DFT results

In2GaAlO6 (space group Cm) by GGA-PBE -> lattice constant a 12.32 Å, lattice constant b 3.164 Å, lattice constant c 6.452 Å, density 5.807 g/cm³, mean distance to the nearest neighbour 1.958 Å, β of the conventional cell 106.2 °
Ta3CoGa2C (space group Fd-3m) by GGA-PBE -> lattice constant a 11.59 Å
SnGeO4 (space group Pnc2) by GGA-PBEsol -> lattice constant a 5.016 Å, lattice constant b 4.567 Å, lattice constant c 5.551 Å, density 6.669 g/cm³, mean distance to the nearest neighbour 1.898 Å
ScAu2 (space group P6/mmm), at 3 GPa by r²SCAN -> lattice constant a 4.613 Å, density 13.16 g/cm³, mean distance to the nearest neighbour 2.777 Å
AlBN2 (space group Cm), at 4 GPa by rev-vdW-DF2 -> lattice constant a 13.06 Å, lattice constant b 2.693 Å, lattice constant c 7.674 Å, density 2.824 g/cm³, mean distance to the nearest neighbour 1.567 Å, shortest distance from B to its first shell of neighbours 1.440 Å
TaTiN (space group P4/nmm) by GGA-PBE -> lattice constant a 3.079 Å, lattice constant c 8.070 Å, density 10.54 g/cm³, mean distance to the nearest neighbour 2.218 Å, shortest distance from Ti to its first shell of neighbours 2.251 Å, longest distance from Ti to its first shell of neighbours 2.251 Å
skutterudite-type NiP3 by GGA-PBEsol -> lattice constant a 7.738 Å, density 4.348 g/cm³, mean distance to the nearest neighbour 2.240 Å; vs lab value: a = 7.819 Å (skutterudite), density = 4.16 g/cm³ (pycnometry)
VWGe2Si2 (space group P4/mmm) by r²SCAN -> lattice constant a 3.233 Å, lattice constant c 7.960 Å, density 8.708 g/cm³, mean distance to the nearest neighbour 2.560 Å, shortest distance from Ge to its first shell of neighbours 2.598 Å, longest distance from Ge to its first shell of neighbours 2.764 Å
TiWO5 (space group Pmn21), +0.5% biaxial strain in the (010) plane by GGA-PBEsol -> lattice constant a 3.793 Å, lattice constant b 3.844 Å, lattice constant c 12.57 Å, density 5.645 g/cm³, mean distance to the nearest neighbour 1.806 Å, shortest distance from W to its first shell of neighbours 1.764 Å
Pb2Sn4S3Se3 (space group P2/m), +0.8% biaxial strain in the (001) plane by GGA-PBEsol -> lattice constant a 7.294 Å, lattice constant b 4.210 Å, lattice constant c 10.13 Å, density 6.526 g/cm³, mean distance to the nearest neighbour 2.946 Å, shortest distance from Sn to its first shell of neighbours 2.931 Å
Hf3ZrTi4Si8 (space group Pm) by GGA-PBEsol -> lattice constant a 6.689 Å, lattice constant b 3.692 Å, lattice constant c 10.18 Å, density 6.888 g/cm³, mean distance to the nearest neighbour 2.516 Å, β of the conventional cell 90.04 °
β-Si3N4 (space group P63/m), +2.4% biaxial strain in the (0001) plane by GGA-PBEsol -> lattice constant a 7.808 Å, lattice constant c 2.885 Å, density 3.059 g/cm³, mean distance to the nearest neighbour 1.753 Å, shortest distance from Si to its first shell of neighbours 1.751 Å, longest distance from Si to its first shell of neighbours 1.771 Å; vs lab value: unstrained Si3N4 (β (hP14), P63/m): a = 7.608, c = 2.911 Å; unstrained Si3N4 (β, P63/m): density = 3.1 g/cm³ (ceramic, hot-pressed)